According to optB86b-vdW, VGeW (space group I4mm) has an energy of formation of 0.0 eV per atom.

According to rSCAN, TaMoGa (space group I4mm) has an energy of formation of -0.2 eV per atom.

At the PET-OMat-S (machine-learned potential) level, ordered W$_{0.5}$Mo$_{0.5}$Pt (space group P4/mmm, no. 123) shows an energy of formation of -0.2 eV per atom.

At the WC level, In2SiGeO6 (space group P31m) shows an energy of formation of -1.7 eV per atom.